Computed values

L12-ordered CoPt3 / r²SCAN / shear modulus 97 GPa / Young's modulus E 257 GPa
Sc4NbGe3 (I4/mcm) / LDA / theoretical density 5.69 g/cm^3 / energy above the convex hull of competing phases 20 meV/atom / density of states at the Fermi level 0.80 per eV per atom
Ga3BAs4 (Pmn21), (210) surface / r²SCAN / surface energy 0.65 J/m2
ZnSi2N2 (#36) / r²SCAN / magnetization M 0.00 μB/atom
ScTaW2C4 (#59) / r²SCAN / shear modulus 230 GPa / Young's modulus E 557 GPa
BaPd5 (#191) / r²SCAN / average volume per atom 19.3 Å³ per atom
BaSc4OsIrIn (#63), no spin / r²SCAN+rVV10 / theoretical density 6.89 g/cm^3 / cohesive energy 5.27 eV per atom / density of states at the Fermi level 0.613 per eV per atom
CdAl2SnAs4 (I-4) / r²SCAN / ion-clamped dielectric constant (r²SCAN) 10.47
ThFe2Co2Si2P10 (#12) / r²SCAN+rVV10 / theoretical density 5.80 g/cm^3 / energy above the convex hull of competing phases 29 meV/atom / cohesive energy 4.80 eV per atom
MnFeGe (#189), hydrogen interstitial / r²SCAN / E_bind (single H interstitial) -0.18 eV / change in cell volume induced by one extra hydrogen atom 0.8 Å³ / change in the cell's net magnetic moment due to a single hydrogen interstitial -0.87 μB / drop in the cell's total magnetization with one H atom added 0.87 μB
Co2MnN3 (R3m) / r²SCAN / theoretical density 6.34 g/cm^3 / energy above the convex hull of competing phases 129 meV/atom / cohesive energy 4.58 eV per atom / density of states at the Fermi level 0.31 per eV per atom
Cs2RbMg2Cl7 (I4/mmm) / r²SCAN+rVV10 / shear modulus 10 GPa / Young's modulus E 28 GPa
NaHoGe2Te4 (Pbam), gap: HSE06, wavelength: 589, thickness: 500 / r²SCAN+rVV10 with independent particles and HSE06's gap, at long wavelengths / independent-particle refractive index in the long-wavelength limit 3.58 / zero-frequency birefringence at the independent-particle level 0.576
NaPt2Al (#63) / r²SCAN+rVV10 / shear modulus 34 GPa / Young's modulus E 93 GPa
TiRuTe (#216) / PBEsol / shear modulus 58 GPa / Young's modulus E 156 GPa
Zr4Pd3CuSn4 (P-43m) / r²SCAN / E_f -0.72 eV per atom
Hf2Ta4Rh5Ir2Sb7 (#1), neutral rhodium vacancy / r²SCAN / change in net spin moment caused by a single vacancy 1 μB
strontium sulfate (#88) / HSE06 / electron complexity factor (HSE06) 1 / minimum eigenvalue of the electron effective mass tensor at the HSE06 level 0.46 mₑ / HSE06 electron effective mass along the heaviest direction 0.47 mₑ / smallest HSE06-calculated vertical energy difference between the electron band and the next band near the CB edge 0.76 eV / assured electron complexity factor (HSE06) 1 / assured electron density-of-states effective mass (HSE06) 0.45 mₑ
titanium trisulfide (#11) / r²SCAN+rVV10 / theoretical density 3.22 g/cm^3 / energy above the convex hull of competing phases -25 meV/atom / cohesive energy 4.70 eV per atom; vs experiment: density 3.25 g/cm³ (x-ray)
Nb2MoCN2 (10-10) (#187) / r²SCAN / surface energy 2.63 J/m2
Cs4MgGa2As4 (#23) / HSE06+D3 / average volume per atom 29.8 Å³ per atom
GdMnBi2 (#129) / r²SCAN / average volume per atom 26.7 Å³ per atom
VW4Ge2Si (I4/mcm), (111) surface / r²SCAN / surface energy 2.26 J/m2
Na3Ca2Th3F18 (#217) / r²SCAN+rVV10 / theoretical density 5.48 g/cm^3 / energy above the convex hull of competing phases 52 meV/atom / cohesive energy 5.66 eV per atom